With r2SCAN + spin-orbit coupling, we obtain for V2CaSr2O8 (space group R-3m) a r2SCAN Eg w/ SOC of 4.07 eV.